SrCuAs(10-10) covered by Ag3PO4(100) by r2SCAN+rVV10 → work of separation 1.81 J/m², shortest distance across 2.11 Å, interface dipole 2.15 eV
CaSe(100) covered by NdN(100) by r2SCAN+rVV10 → work of separation 0.531 J/m², shortest distance across 2.76 Å, interface dipole -0.223 eV
trigonal La2O3(0001) covered by Ba2ZnAs2(110) by r2SCAN+rVV10 → work of separation 0.508 J/m², shortest distance across 2.71 Å, interface dipole -0.210 eV
tetragonal BaTiO3(100) covered by trigonal La2O3(0001), lattice match 2 by r2SCAN+rVV10 → work of separation 1.64 J/m², shortest distance across 1.90 Å, interface dipole -1.18 eV